DFT results

rev-vdW-DF2 with spin-orbit coupling predicts that a 4-layer GaS stack with AbbA BaaB AccA CaaC stacking (sites lettered from the bottom, anions in capitals) (remark: not checked against measurements) has a fraction of the CBM state localized on layer 1 from the bottom of 20 %, a fraction of the CBM state localized on layer 2 from the bottom of 32 %, a fraction of the CBM state localized on layer 3 from the bottom of 30 % and a fraction of the CBM state localized on layer 4 from the bottom of 18 %.